DFT results

Task: estimate the r2SCAN+rVV10 result for orthorhombic AuCsSe in Cmcm, No. 63 (gap: own, wavelength: 589, thickness: 500).
Answer: theoretical height of the onset of absorption above the band gap 0.36 eV, theoretical Kane energy of the transition across the least direct gap 1.38 eV, spread of the onset of absorption between polarisations 0.41 eV, absorption coefficient at 589 nm 0.00 per μm, limiting solar efficiency of a film 500 nm thick 12.0 % and refractive index at 589 nm 2.48

Task: estimate the an independent-particle absorption spectrum (r2SCAN, shifted to HSE06's gap) result for tetragonal Ba2Br2F4O2U in I4/mmm, No. 139 (gap: HSE06, wavelength: 318, thickness: 500).
Answer: theoretical height of the onset of absorption above the band gap 0.05 eV, spread of the onset of absorption between polarisations 0.01 eV, absorption coefficient at 318 nm 3.53 per μm, limiting solar efficiency of a film 500 nm thick 0.2 % and Abbe number 40.6

Task: estimate the an independent-particle absorption spectrum (r2SCAN+rVV10, shifted to HSE06's gap) result for Li2BeO2 in P-3m1 (gap: HSE06, wavelength: 589, thickness: 500).
Answer: theoretical height of the onset of absorption above the band gap 0.01 eV, spread of the onset of absorption between polarisations 0.30 eV, absorption coefficient at 589 nm 0.00 per μm, limiting solar efficiency of a film 500 nm thick 0.0 %, refractive index at 589 nm 1.75 and birefringence at 589 nm 0.030

Q: What does an independent-particle absorption spectrum (r2SCAN, shifted to HSE06's gap) give for MoO3 in Pm-3m (gap: HSE06, wavelength: 589, thickness: 500)?
A: The theoretical height of the onset of absorption above the band gap is 1.10 eV, the spread of the onset of absorption between polarisations is 0.00 eV, the absorption coefficient at 589 nm is 35.51 per μm, the limiting solar efficiency of a film 500 nm thick is 7.6 %, the refractive index at 589 nm is 4.40 and the birefringence at 589 nm is 0.000.
Measurements on MoO3 (Pnma) find a refractive index of 2.3.

Q: What does r2SCAN+rVV10 give for tetragonal SnTe5Zn in I-4, No. 82 (gap: own, wavelength: 589, thickness: 500)?
A: The theoretical height of the onset of absorption above the band gap is 0.11 eV, the theoretical Kane energy of the transition across the least direct gap is 0.77 eV, the spread of the onset of absorption between polarisations is 0.35 eV, the absorption coefficient at 589 nm is 38.76 per μm and the limiting solar efficiency of a film 500 nm thick is 27.5 %.

Q: What does an independent-particle absorption spectrum (r2SCAN, shifted to HSE06's gap) give for orthorhombic Ca2O4Sn in Pbam, No. 55 (gap: HSE06, wavelength: 589, thickness: 500)?
A: The theoretical height of the onset of absorption above the band gap is 0.18 eV, the spread of the onset of absorption between polarisations is 0.20 eV, the absorption coefficient at 589 nm is 0.00 per μm, the limiting solar efficiency of a film 500 nm thick is 0.0 %, the refractive index at 589 nm is 1.90 and the birefringence at 589 nm is 0.035.

Q: What does an independent-particle absorption spectrum (r2SCAN, shifted to G0W0's gap) give for rhombohedral ordered Hf0.5Zr0.5OSe in R3, No. 146 (gap: G0W0, wavelength: 589, thickness: 500)?
A: The theoretical height of the onset of absorption above the band gap is 0.46 eV, the refractive index at 589 nm is 2.81 and the birefringence at 589 nm is 0.000.